Calculated properties

- Au₂Mg₂Ba (space group I4/mmm, No. 139): DFT-PBEsol lowest optical phonon frequency at Γ (imaginary shown as negative) 66.80 cm-1
- RhBa₂ (space group Fm-3m, No. 225): optB88-vdW lowest optical phonon frequency at Γ (imaginary shown as negative) 85.83 cm-1
- ZnBaOSe (space group P6₃mc, No. 186), cell parameters taken from BaZnOS: r2SCAN+D3(BJ) lowest optical phonon frequency at Γ (imaginary shown as negative) 57.36 cm-1, direction-averaged optical dielectric constant 5.032, directionally averaged long-wavelength refractive index 2.243, birefringence (n_e − n_o) -0.236
- GaKSe₂ (space group I4/mcm, No. 140): hybrid DFT (HSE06) lowest optical phonon frequency at Γ (imaginary shown as negative) 75.10 cm-1
- ordered GaP₀.₄As₀.₆ (space group Cm, No. 8), external pressure of 6 GPa: DFT (r2SCAN) lowest optical phonon frequency at Γ (imaginary shown as negative) 72.50 cm-1
- ordered MoS₁.₂₅Se₀.₇₅ (space group Pm, No. 6): r2SCAN+rVV10 lowest optical phonon frequency at Γ (imaginary shown as negative) 27.19 cm-1
- Ga₄NP₂As (space group Cm, No. 8): GFN1-xTB (tight binding) lowest optical phonon frequency at Γ (imaginary shown as negative) 61.60 cm-1
- chalcopyrite copper gallium sulfide, (001) plane strained biaxially by +0.75%: PET-MAD-S 1.6 (machine-learned potential) lowest optical phonon frequency at Γ (imaginary shown as negative) 73.49 cm-1
- NbSrNO₂ (space group I4cm, No. 108): hybrid DFT (HSE06) lowest optical phonon frequency at Γ (imaginary shown as negative) 62.31 cm-1
- cubic BaZrO3 (space group Pm-3m): DFT (LDA) lowest optical phonon frequency at Γ (imaginary shown as negative) 101.2 cm-1, direction-averaged optical dielectric constant 4.921, directionally averaged long-wavelength refractive index 2.218, birefringence (n_e − n_o) 0.000 [measured: electronic permittivity = 4]
- Si₅CGe₄ (space group I-4m2, No. 119), sheared by +2.4% between the [110] and [001] axes: PET-OMAD-S (machine-learned potential) lowest optical phonon frequency at Γ (imaginary shown as negative) 74.32 cm-1
- Pt₂V (space group I4/mmm, No. 139): DFT (r2SCAN) lowest optical phonon frequency at Γ (imaginary shown as negative) 107.8 cm-1
- InPd₃ (space group Pmm2, No. 25): PET-OMAD-S (machine-learned potential) lowest optical phonon frequency at Γ (imaginary shown as negative) 66.63 cm-1
- Pt₂TiScCa (space group I-4m2, No. 119): hybrid DFT (HSE06) lowest optical phonon frequency at Γ (imaginary shown as negative) 98.25 cm-1
- Pd4Se (space group P-421c), -3% biaxial strain in the (001) plane: DFT (r2SCAN) lowest optical phonon frequency at Γ (imaginary shown as negative) 67.00 cm-1
- NaYIn2I6 (space group R3): DFT-PBEsol lowest optical phonon frequency at Γ (imaginary shown as negative) 29.20 cm-1, direction-averaged optical dielectric constant 4.987, directionally averaged long-wavelength refractive index 2.233, birefringence (n_e − n_o) -0.074
- AlAsO₄ (aluminum arsenate) (space group I-4, No. 82): DFT (r2SCAN) lowest optical phonon frequency at Γ (imaginary shown as negative) 140.9 cm-1
- ordered Zn₀.₅Hg₀.₅S (space group Pmn2₁, No. 31), +1.5% biaxial strain in (001), no Poisson relaxation: PET-OMAD-S (machine-learned potential) lowest optical phonon frequency at Γ (imaginary shown as negative) 22.82 cm-1
- PbCa₃O₅ (space group P-43m, No. 215): DFT-PBEsol lowest optical phonon frequency at Γ (imaginary shown as negative) -59.01 cm-1, birefringence (n_e − n_o) 0.000
- ordered SnS₀.₂₅Te₀.₇₅ (space group R-3m, No. 166): PET-OMAD-S (machine-learned potential) lowest optical phonon frequency at Γ (imaginary shown as negative) 25.31 cm-1
- SrCaSbI (space group R3m): DFT-PBEsol lowest optical phonon frequency at Γ (imaginary shown as negative) 52.55 cm-1, direction-averaged optical dielectric constant 7.044, average κ_L at 300 K 0.828 W/m-K, lattice contribution to the thermal conductivity normal to the c axis at 300 K 0.875 W/m-K, c-axis lattice thermal conductivity at 300 K 0.732 W/m-K, directionally averaged lattice thermal conductivity at 300 K without isotope scattering 0.830 W/m-K
- NbNi4Ga (space group C2/m), +2% biaxial strain in the (010) plane: DFT (r2SCAN) lowest optical phonon frequency at Γ (imaginary shown as negative) 105.3 cm-1
- AlGa₃N₃Sb (space group Amm2, No. 38): DFT (r2SCAN) lowest optical phonon frequency at Γ (imaginary shown as negative) 58.10 cm-1
- K2TeBr3Cl3 (space group Cm), on the lattice of Rb2TeBr3Cl3: DFT (r2SCAN) lowest optical phonon frequency at Γ (imaginary shown as negative) -27.50 cm-1, direction-averaged optical dielectric constant 3.336, directionally averaged long-wavelength refractive index 1.826